Computed values

reaction ZrCp2Cl* + AlH3Cl* → ZrHCp2Cl* + AlH2Cl* on Al-terminated D023-ZrAl3(110) by RPBE//rev-vdW-DF2 (remark: this method puts whole depositions too far uphill) => reaction energy with each species adsorbed separately -0.61 eV
reaction SiClF3* → SiClF2* + F* on Si-terminated ZrSi2(021) (axes c < a < b) by r2SCAN+rVV10//rev-vdW-DF2 (remark: not checked against measurements) => reaction energy with each species adsorbed separately -0.94 eV
reaction MoH2Cp2* → MoHCp2* + H* on Mo/Si-terminated tetragonal MoSi2(110) by optB88-vdW//rev-vdW-DF2 (remark: this method puts whole depositions too far uphill) => reaction energy with each species adsorbed separately 0.32 eV
reaction Ir(MeCp)(cod)* → Ir(MeCp)* + cod* on Ir(100), cod: 1,5-cyclooctadiene by rev-vdW-DF2 (remark: this method puts whole depositions too far uphill) => reaction energy with each species adsorbed separately -3.52 eV
reaction Al(hfac)(CH3)* → Al(hfac)* + CH3* on Rh(100), hfac: hexafluoroacetylacetonate by optB88-vdW//rev-vdW-DF2 (remark: this method puts whole depositions too far uphill) => reaction energy with each species adsorbed separately 0.60 eV
the reaction Al(C2H5)F2* → AlF2* + C2H5* on Al/Ru-terminated RuAl(110) by optB88-vdW//rev-vdW-DF2 (remark: this method puts whole depositions too far uphill) => reaction energy with each species adsorbed separately -0.10 eV
clean InP(110) surface, etch step (*Cl)(*PCl)InCl2 → the surface without it + InCl3(g) (InCl3 leaving; once the site has reacted with 3 Cl2), in-plane supercell area: 1.47 nm2 by RPBE//r2SCAN+rVV10 (remark: not checked against measurements; it's only for a move to another site) => ΔE_rxn before desorption of the products 0.00 eV
amorphous La2O3, reaction La-O + HCl → La-Cl + H-O of one molecule with one La-O bond, at one 2.41 Å bond picked as typical, with the attacked La bonded to 6 O, and the leaving O to 4 La at angles of 95°, 98° and 110° to the bond by r2SCAN on r2SCAN+rVV10 geometries (remark: the same calculation in r2SCAN+rVV10 missed its lab check on reaction energies; a learned potential made the glass; other bonds change too; the search is unsure in glasses with a metal; the molecule falls apart with no barrier; the attacked bond doesn't fully break) => ΔE_rxn (vs. free molecule + empty glass, negative = favourable) -1.32 eV
reaction CH3OH* → CH3* + OH* on Ru(0001) precovered with 1.3 dmpd per nm², 1.59 nm² cell, dmpd: 2,4-dimethylpentadienyl by RPBE//rev-vdW-DF2 (remark: not checked against measurements) => reaction energy with each species adsorbed separately -0.46 eV
amorphous SiO2 with one OH group per six Si atoms (Si36O75H6 model), reaction Si-O + HBr → Si-Br + H-O of one molecule with one Si-O bond, attack on Si bonded to 4 O, cleaving one 1.61 Å bond to O that bridges 2 Si at 141°, site chosen for low product energy by PBE0-D3(BJ) on r2SCAN+rVV10 geometries (remark: the same calculation in r2SCAN+rVV10 missed its lab check on reaction energies; the glass is a bond-switching model) => ΔE_rxn (vs. free molecule + empty glass, negative = favourable) -0.15 eV
the reaction Hf(CH3)(NH2)Cp2* → Hf(NH2)Cp2* + CH3* on Hf/N-terminated HfN(100) by RPBE//rev-vdW-DF2 (remark: this method puts whole depositions too far uphill) => reaction energy with each species adsorbed separately -0.37 eV
Ge(111) whose top-layer Ge atoms each carry one F, etch step (*Ge)2GeF2 + Br(g) → (*Ge)GeBrF2 + *Ge• (Br• breaking the Ge-Ge back bond; once the site has reacted with 1 F2), in-plane supercell area: 1.25 nm2 by HSE06-D3(BJ)//r2SCAN+rVV10 (remark: not checked against measurements; an adsorbed atom starts beneath the surface; its electronic state is in doubt; without the halogen atom's spin-orbit coupling) => E(product) − E(separated reactants) -1.47 eV
amorphous SiOCN with 11 at.% H (Si40O40N18C10H14 model), reaction Si-O + HCl → Si-Cl + H-O of one molecule with one Si-O bond, for one representative 1.6 Å Si–O bond, attacked Si coordinated by 4 O, leaving O by 2 Si, Si–O–Si angle 142° by r2SCAN on r2SCAN+rVV10 geometries (remark: the same calculation in r2SCAN+rVV10 missed its lab check on reaction energies; the glass is a bond-switching model; the attacked bond doesn't fully break) => ΔE_rxn (vs. free molecule + empty glass, negative = favourable) 1.83 eV
dissociation of adsorbed H2O2 into 2 adsorbed OH on Pt(111) by RPBE//rev-vdW-DF2 (remark: not checked against measurements) => reaction energy with each species adsorbed separately -1.28 eV
CH3CH2C(ads) → CH3CHC(ads) + H(ads) on Al-terminated Ni2Al3(10-11) by optB88-vdW//rev-vdW-DF2 (remark: not checked against measurements) => reaction energy with each species adsorbed separately 0.25 eV
α-cristobalite SiO2(101) with 4.9 single silanols per nm², reaction O-TaCl3(OH)* + H2O → O-TaCl2(OH)2* + HCl (co-reactant's ligand exchange; following O-H* + TaCl5 → O-TaCl4* + HCl and then O-TaCl4* + H2O → O-TaCl3(OH)* + HCl; the grafted Ta is bonded to one O and one OH of the surface), 1.63 nm² cell by RPBE//r2SCAN+rVV10 (remark: not checked against measurements) => energy of the separated products relative to the separated reactants -0.14 eV, reaction energy from separated reactants to separated products at the most favorable site found -0.15 eV, ΔE_rxn from separated reactants to products still adsorbed on the surface 0.00 eV, volatile by-product desorption energy -0.14 eV
elementary step SiH3CH3* ⟶ CH3* + SiH3* on NiSi2(111) (Si termination) precovered with 5.2 CH2CHCH2/nm², periodic surface cell of 1.15 square nanometres by rev-vdW-DF2 (remark: not checked against measurements; the surface itself rearranges; the layer has a lower arrangement that the search missed; the search may have missed a lower arrangement of the layer) => reaction energy with each species adsorbed separately 0.14 eV
the reaction Cu(cyclo[CCHCHCHCH])* → Cu* + cyclo[CCHCHCHCH]* on Al/Cu-terminated η2-CuAl(001) (axes b < c < a) by r2SCAN+rVV10//rev-vdW-DF2 (remark: this method puts whole depositions too far uphill) => reaction energy with each species adsorbed separately 0.43 eV
5-fold site on the GaF3(01-12) surface, ligand transfer F* + GeCl4 → Cl* + GeFCl3, which hands Cl to a top Ga atom (originally bonded to 5 F), in-plane supercell area: 2.01 nm2 by RPBE//r2SCAN+rVV10 (remark: not checked against measurements; the ligand ends on another atom) => reaction energy from the most stable bound state found to the separated products 0.10 eV
a-Si2N2O, reaction Si-O + H2S → Si-SH + H-O of one molecule with one Si-O bond, 3-bond average, typical sites by r2SCAN on r2SCAN+rVV10 geometries (remark: the same calculation in r2SCAN+rVV10 missed its lab check on reaction energies; a learned potential made the glass; at some sites the attacked bond doesn't fully break) => ΔE_rxn (vs. free molecule + empty glass, negative = favourable) 3.07 eV
fluorinated α-Al2O3(1-102), with 8.2 terminal F and 8.2 bridging F per nm², etch step *AlF + HF(g) → *AlF-F + H (on 1 O), where F is shared with Al and Al (HF splitting its H-F bond), at a site with one Al that starts bonded to O at 1.83, O at 1.85, O at 1.88, O at 1.94, O at 2.00 and F at 1.93 Å, 1.22 nm² cell by RPBE//r2SCAN+rVV10 (remark: not checked against measurements; other bonds change too; the surface is metastable, as it has a lower form) => E(product) − E(separated reactants) 0.98 eV
SiH3SiHSiH2* → SiH2SiH* + SiH3* on Co/Si-terminated CoSi2(110) by rev-vdW-DF2 (remark: not checked against measurements) => reaction energy with each species adsorbed separately -0.97 eV
hydrogen transfer from HI* to acac* giving Hacac* + I* on Cu(111), Hacac: acetylacetone (enol), acac: acetylacetonate by optB88-vdW//rev-vdW-DF2 (remark: not checked against measurements) => reaction energy with each species adsorbed separately -1.64 eV
reaction CCCCC* → CCC* + C2* on Al/Cu-terminated θ-CuAl2(101) by RPBE//rev-vdW-DF2 (remark: not checked against measurements; the surface itself rearranges) => reaction energy with each species adsorbed separately 0.67 eV
amorphous carbon-doped silicon oxide (SiCOH) with a methyl/Si molar ratio of one third (represented by Si30C10O55H30), reaction Si-CH3 + H2S → Si-SH + CH4 of one molecule with one Si-CH3 bond, attack on Si bonded to 3 O and 1 C, cleaving one 1.84 Å bond to C that carries 3 H and 1 Si, at 110°, 111° and 112° to that bond, site chosen for low product energy by r2SCAN on r2SCAN+rVV10 geometries (remark: the same calculation in r2SCAN+rVV10 missed its lab check on reaction energies; the glass is a bond-switching model) => energy change on reaction (starting from the free gas and the empty glass, by-product lost to the gas phase, negative if energetically favoured) -0.64 eV
the reaction SiH2Cl2* → SiHCl2* + H* on Ni-terminated δ-Ni2Si(100) (axes b < a < c) precovered with 13.4 Si per nm², 1.05 nm² cell by RPBE//rev-vdW-DF2 (remark: not checked against measurements; the surface itself rearranges) => reaction energy with each species adsorbed separately -1.36 eV
a-CaMgSi2O6, reaction Ca-O + NH3 → Ca-NH2 + H-O of one molecule with one Ca-O bond, 3-bond average, typical sites by r2SCAN on r2SCAN+rVV10 geometries (remark: the same calculation in r2SCAN+rVV10 missed its lab check on reaction energies; a learned potential made the glass; the search is unsure in glasses with a metal; many such bonds gave no path; at some sites the attacked bond doesn't fully break; at some sites it includes a lasting rearrangement of the glass) => ΔE_rxn (vs. free molecule + empty glass, negative = favourable) 1.84 eV
F transfer from adsorbed Al(CH3CH(CH2)CH3)2F to the Al-terminated NiAl(100) surface to leave adsorbed Al(CH3CH(CH2)CH3)2 by optB88-vdW//rev-vdW-DF2 (remark: this method puts whole depositions too far uphill) => reaction energy with each species adsorbed separately 0.10 eV
PSG with a cation fraction P/(P + Si) of 1/9 (model Si32P4O74), reaction P-O + HBr → P-Br + H-O of one molecule with one P-O bond, one representative 1.56 Å P–O bond in a 127° P–O–Si linkage, with 4 O ligands on the attacked P and 1 P and 1 Si on the leaving O by rev-vdW-DF2 on r2SCAN+rVV10 geometries (remark: the same calculation in r2SCAN+rVV10 missed its lab check on reaction energies; the glass is a bond-switching model) => ΔE_rxn (vs. free molecule + empty glass, negative = favourable) 0.60 eV
otherwise H-passivated 4H-SiC(11-20), reaction H(g) + CH3* → CH4(g) (abstraction by a radical) at a surface Si atom, adjacent C-H group, surface supercell of 1.07 nm² by ωB97M-V//r2SCAN+rVV10 (remark: not checked against measurements) => reaction energy to the adsorbed product state, referenced to the separated reactants, before desorption -0.97 eV, energy of desorption of the gaseous product 0.15 eV
hydroxylated MgO(111), with 13.1 bridging OH per nm², etch step *Mg + *OH + HF(g) + HF(g) → *Mg-F + HF(g) + H2O(g) (HF turning OH into H2O, with a second HF as the proton's relay), 0.91 nm² cell by rev-vdW-DF2//r2SCAN+rVV10 (remark: not checked against measurements) => reaction energy from separated reactants to separated products at the most favorable site found -0.92 eV
the reaction Si3H8* → SiH3SiHSiH3* + H* on Si-terminated TiSi(210) (axes b < c < a) by RPBE//rev-vdW-DF2 (remark: not checked against measurements; an adsorbate has partly split) => reaction energy with each species adsorbed separately -0.31 eV